DFT results

Crystal  Space group  Case  Method  Result
F6GeIn2  C2/m  -  DFT-PBEsol  onset of the high-absorption region (α ≥ 10/μm) 2.841 eV; reflectivity R(λ = 589 nm) 13.86 %; n(589 nm) 2.186; 589 nm extinction coefficient 0.000; n(193 nm) 1.512; 193 nm extinction coefficient 0.766
MgK2SiTeSe3  Cm  on the lattice of MgTl2SiTeSe3  r2SCANh  computed smallest valence-to-conduction band gap at the same k-point 3.234 eV; median energy of optical transitions 6.513 eV
CdHgSe4Zn2  I-4  -  sX-LDA  computed smallest valence-to-conduction band gap at the same k-point 1.238 eV
Hf2ScN  P63/mmc  -  PET-OMat-S (machine-learned potential)  frequency of the lowest Γ-point optical mode (negative values denote imaginary frequencies) 32.25 cm⁻¹